{"formula": "zirconium tantalum silicide ZrTa7Si8", "sg": "#47", "xc": "r2SCAN meta-GGA", "mass density [g/cc]": 10.29, "mean nearest-neighbor separation [angstrom]": 2.595, "a [angstrom]": 3.568, "b-axis lattice constant [angstrom]": 7.539, "lattice parameter c [angstrom]": 9.489, "average Ta-site bond length (12 nearest neighbors) [angstrom]": 2.869}
{"formula": "zinc-blende mercuric oxide", "xc": "DFT (PBE)", "remark": "doubtful", "speed of sound (shear waves, polycrystal) [km/s]": 0.738, "Debye temperature from elastic constants [K]": 94.56}
{"formula": "V4InC3", "sg": "P63/mmc", "case": "+4.5% biaxial strain in the (0001) plane", "xc": "DFT (PBE)", "strain perpendicular to the (0001) plane [%]": -3.017}
{"formula": "hexagonal cadmium selenide", "expt.": "formation enthalpy = -32.6 kcal/mol (300 K)", "xc": "PET-OMat-S (machine-learned potential)", "heat of formation [eV per atom]": -0.63}
{"formula": "pyrite-type RuS2", "sg": "Pa-3", "expt.": "a = 5.607 Å (pyrite), density = 6.248 g/cm³ (pyrite, 298 K, X-ray diffraction)", "xc": "r2SCAN meta-GGA", "a [angstrom]": 5.630, "mass density [g/cc]": 6.148, "mean nearest-neighbor separation [angstrom]": 2.240, "shortest S–neighbor distance in the first coordination shell [angstrom]": 2.181, "longest S–neighbour distance in the first coordination sphere [angstrom]": 2.360}
{"formula": "VGa2 intermetallic", "sg": "#181", "xc": "MACE-MPA-0 (machine-learned potential)", "remark": "doubtful: the cell is unstable against strain in DFT", "G_H [GPa]": 43.33, "VRH Young's modulus [GPa]": 116.3, "single-crystal elastic constant C11 [GPa]": 199.7, "single-crystal elastic constant C12 [GPa]": 91.04, "single-crystal elastic constant C13 [GPa]": 69.15, "single-crystal elastic constant C33 [GPa]": 252.7}
{"formula": "scandium aluminum oxide Sc3AlO6", "sg": "#8", "xc": "SevenNet-0 (machine-learned potential)", "min. optical phonon freq. at Γ (imag. as negative) [1/cm]": 21.42}
{"formula": "CrNi3 intermetallic", "sg": "#166", "case": "-1.2% isotropic strain within the (0001) plane", "xc": "MEAM (force field)", "energy difference ΔE with respect to the unstrained lattice [meV per atom]": 4.013, "⟨σ_∥⟩ (tension positive) [GPa]": -4.975}
{"formula": "farringtonite Mg3P2O8", "sg": "P21/c", "xc": "PBE0", "calculated E_g [eV]": 7.67}
{"formula": "yttrium zinc oxide Y2ZnO4", "sg": "#160", "case": "-1.5% isotropic strain within the (11-20) plane", "xc": "DFT (PBE)", "calculated minimum vertical band gap [eV]": 2.377}
{"formula": "tantalum vanadium nitride Ta2VN3", "sg": "#187", "xc": "DFT (PBEsol)", "heat of formation [eV per atom]": -1.17}
{"formula": "strontium zirconate", "sg": "#221", "case": "at the lattice parameters of SrTiO3", "xc": "r²SCAN0", "calculated E_g [eV]": 6.42}
{"formula": "chromium silicon telluride", "case": "two-dimensional (2D) nanosheet, ε_biax = +2% in plane", "xc": "HSE06 hybrid DFT", "calculated E_g [eV]": 1.24}
{"formula": "NbTi3Si2Ge2", "sg": "#47", "case": "uniaxially strained by -1.5% along [001]", "xc": "DFT-LDA", "volume [Å³ per atom]": 14.8}
{"formula": "PbHgSSe", "sg": "#25", "xc": "MACE-MPA-0 (machine-learned potential)", "volume [Å³ per atom]": 28.0}
{"formula": "monoclinic InGaO3", "sg": "C2/m", "case": "+4.5% biaxial strain in the (010) plane", "xc": "DFT (PBEsol)", "a [angstrom]": 13.59, "b-axis lattice constant [angstrom]": 3.149, "lattice parameter c [angstrom]": 6.291, "mass density [g/cc]": 5.862, "mean nearest-neighbor separation [angstrom]": 1.935, "shortest Ga–neighbor distance in the first coordination shell [angstrom]": 1.870}